Computed values

HSE06 ΔSCF predicts that a Si atom (bonded to 1 H at 1.50 Å, 2 O at 1.64 Å and 1 Si at 2.28 Å; bonded to the added H; 0.5 Å into the amorphous SiO2 from the interface) at interstitial H (charge 0; spin moment 1 μB; 0.1 Å into the Si from the interface) in a stack of Si(001) with an overlayer of SiO₂ (model 2) (remark: atoms' shifts narrowly missed their lab check; one small model of the interface; the mean of any spin-split line; the frozen core made Si's shifts 12% too large in test molecules) has a core-level Si 2p binding-energy shift (relative to the same atom without the defect) of -0.09 eV.

PBEsol ΔSCF on HSE06 geometries predicts that a Si atom (bonded to 4 O at 1.57 to 1.75 Å; 2.6 Å from the defect's centre; 1.1 Å into the amorphous SiO2 from the interface) at an O vacancy (charge +2; 1.9 Å into the amorphous SiO2 from the interface) in a stack of interface model of monoclinic HfO₂(001) on a-SiO₂ (remark: atoms' shifts narrowly missed their lab check; one small model of the interface; includes a wider rearrangement of the stack; the frozen core made Si's shifts 12% too large in test molecules) has a core-level Si 2p binding-energy shift (relative to the same atom without the defect) of 1.21 eV, an initial-state part of the Si 2p shift (relative to the same atom without the defect) of 1.32 eV and a final-state (screening) part of the Si 2p shift (relative to the same atom without the defect) of -0.11 eV.